{"formula": "PdGeS3", "sg": "Cmc2_1, #36", "case": "2D slab, 1-layer slab", "xc": "HLE16", "ionization energy [eV]": 7.33}
{"formula": "red copper oxide (Cu2O)", "sg": "Cmcm, #63", "case": "(100) face, slab thickness = 11.0 Å", "experiment": "Cu2O (Pn-3m): ionisation energy 5.15 eV (photoemission threshold)", "xc": "HSE", "ionization energy [eV]": 6.03}
{"formula": "Cs2UI6", "sg": "P-3m1", "case": "(10-10) surface, 14.3 Å film", "xc": "GGA-PBEsol", "ionization energy [eV]": 3.95}
{"formula": "lead disulfide (PbS2)", "sg": "Pnnm, #58", "case": "(100) face, slab thickness = 10.8 Å", "xc": "mTASK", "ionization energy [eV]": 4.35}
{"formula": "CdIn4Sb4S", "sg": "R3m", "case": "(11-20) surface, 4.5 Å film", "xc": "SG4", "ionization energy [eV]": 4.82}
{"formula": "BeZn2Se2Te", "sg": "P3m1", "case": "(11-20) surface, 9.9 Å film", "xc": "r²SCAN+D3(BJ)", "ionization energy [eV]": 5.80}
{"formula": "double perovskite NaBa2O6I", "case": "(110) face, slab thickness = 8.8 Å", "xc": "HSE", "ionization energy [eV]": 6.67}
{"formula": "t-hafnium(IV) oxide", "case": "(101) face, slab thickness = 8.8 Å", "xc": "HISS+SOC", "ionization energy [eV]": 8.39}
{"formula": "Mn2SnS6", "sg": "C2/m, #12", "case": "2D slab, 1-layer slab", "xc": "HSE", "ionization energy [eV]": 6.51}
{"formula": "HfSn4S9Se", "sg": "Cm, #8", "case": "2D slab, 2-layer stack", "xc": "rVV10", "ionization energy [eV]": 6.32}
{"formula": "Ba2SnTe3", "sg": "P-3m1, #164", "case": "(11-20) face, slab thickness = 9.5 Å", "xc": "HSE", "ionization energy [eV]": 4.27}
{"formula": "Ag2SnTiS4", "sg": "Pmn2_1, #31", "case": "(110) face, slab thickness = 10.5 Å", "xc": "r²SCAN", "ionization energy [eV]": 5.70}
{"formula": "ordered Cd0.25Zn0.75S0.75Te0.25", "sg": "Cm, #8", "case": "(010) face, slab thickness = 4.0 Å", "xc": "HSE", "ionization energy [eV]": 6.63}
{"formula": "ordered Cs0.8K0.2H", "sg": "R-3m, #166", "case": "(11-20) face, slab thickness = 6.5 Å", "xc": "HSE", "ionization energy [eV]": 3.48}
{"formula": "ordered Cd0.8Zn0.2S0.2Te0.8", "sg": "Imm2, #44", "case": "(100) face, slab thickness = 4.4 Å", "xc": "HSE", "ionization energy [eV]": 5.71}
{"formula": "HfTi2GeO8", "sg": "Immm", "case": "(010) surface, 9.7 Å film", "xc": "HISS", "ionization energy [eV]": 9.06}